compound	symmetry	functional	formation energy [eV per atom]
Na2PdF4	P21/c	DFT-r2SCAN	-2.34
NpMn2Si2	Immm	DFT-r2SCAN	-0.54